DFT results

the reaction Cu(C2H4)* → Cu* + C2H4* on Al-terminated θ-CuAl2(001) | harmonic transition-state theory on RPBE//rev-vdW-DF2 (remark: the surface itself rearranges) | 300 °C reverse rate constant per site at unit coverages, log10(k/s⁻¹): 10.4
the reaction CH3CC* → CH2CC* + H* on Mo/N-terminated β-Mo2N(001) | harmonic transition-state theory on r2SCAN+rVV10//rev-vdW-DF2 (remark: the same calculation in rev-vdW-DF2 missed its lab check on barriers; the program warned about an electronic state) | 300 °C reverse rate constant per site at unit coverages, log10(k/s⁻¹): 5.3
reaction W((CH3)3CN)* + O* → W(CH3C(CH2)(CH3)N)* + OH* on W(110) | harmonic transition-state theory on optB88-vdW//rev-vdW-DF2 (remark: the same calculation in rev-vdW-DF2 missed its lab check on barriers; the barrier may be far too high, as the path may not begin at the reactant's lowest pose) | 300 °C reverse rate constant per site at unit coverages, log10(k/s⁻¹): 3.9
surface reaction Mo(C₆H₆)(CO)_ads → Mo(C₆H₆)_ads + CO_ads on Mo(110) with an O precoverage of 8.0 × 10¹⁴ atoms/cm², surface cell area 1.12 nm² | harmonic transition-state theory on optB88-vdW//rev-vdW-DF2 (remark: the same calculation in rev-vdW-DF2 missed its lab check on clean surfaces' barriers; the barrier may be too high, as the path starts above the reactants' lowest state; the layer rearranges into a higher form than its reference, and a lower one may exist) | 300 °C reverse rate constant per site at unit coverages, log10(k/s⁻¹): 6.5
reaction Ru(EtCp)(dmpd)* + O* → Ru(CH3C(CH)CHC(CH2)CH3)(EtCp)* + OH* on Ru(10-15), dmpd: 2,4-dimethylpentadienyl | harmonic transition-state theory on optB88-vdW//rev-vdW-DF2 (remark: the same calculation in rev-vdW-DF2 missed its lab check on barriers) | 300 °C reverse rate constant per site at unit coverages, log10(k/s⁻¹): 1.8
the reaction (Cp)* → cyclo[CCHCHCHCH]* + H* on Si-terminated NbSi2(10-12) | harmonic transition-state theory on r2SCAN+rVV10//rev-vdW-DF2 (remark: the same calculation in rev-vdW-DF2 missed its lab check on barriers; the surface itself rearranges) | 300 °C reverse rate constant per site at unit coverages, log10(k/s⁻¹): 0.4
reaction Ru(Me-amd)2(CO)2* → Ru(Me-amd)2(CO)* + CO* on Ru/Si-terminated CsCl-type RuSi(110), Me-amd: N,N'-dimethylacetamidinate | harmonic transition-state theory on RPBE//rev-vdW-DF2 (remark: no saddle, as the path falls straight to the products) | 300 °C reverse rate constant per site at unit coverages, log10(k/s⁻¹): -5.2 | log10 of the reactive sticking coefficient at 300 °C: -24.8
MoSi₂(101̄1) surface reaction MoCl₂* → MoCl* + Cl* (hexagonal crystal structure, Si-terminated slab) | harmonic transition-state theory on RPBE//rev-vdW-DF2 (remark: the barrier may be too low, as DFT didn't follow the whole path; the barrier may be far too high, as the path may not begin at the reactant's lowest pose; the path may not begin at the reactant's pose) | 300 °C reverse rate constant per site at unit coverages, log10(k/s⁻¹): 5.6
surface reaction COH_ads → OH_ads + C_ads at the Al-terminated (110) surface of Al₃Ta | harmonic transition-state theory on RPBE//rev-vdW-DF2 (remark: a lower minimum than the products' lies just after the saddle) | 300 °C reverse rate constant per site at unit coverages, log10(k/s⁻¹): -1.9
SiCl₃CH₃* → CH₃* + SiCl₃* over the Si-terminated (011) facet of IrSi (b < a < c) | harmonic transition-state theory on RPBE//rev-vdW-DF2 (remark: only an estimate, as no saddle converged) | 300 °C reverse rate constant per site at unit coverages, log10(k/s⁻¹): -9.5 | log10 of the reactive sticking coefficient at 300 °C: -20.7
reaction Hf(N(CH3)2)2(NH2)* + H* → Hf(N(CH3)2)(NH2)* + HN(CH3)2* on Hf/N-terminated HfN(100) | harmonic transition-state theory on RPBE//rev-vdW-DF2 (remark: the program warned about an electronic state; only an estimate, as no saddle converged) | 300 °C reverse rate constant per site at unit coverages, log10(k/s⁻¹): 9.0
elementary step SiH₂CH₃* + * → SiHCH₃* + H* on TaSi₂(101̄2) with Si termination | harmonic transition-state theory on optB88-vdW//rev-vdW-DF2 (remark: the same calculation in rev-vdW-DF2 missed its lab check on barriers; the surface itself rearranges; further bonds break past the saddle) | 300 °C reverse rate constant per site at unit coverages, log10(k/s⁻¹): 8.8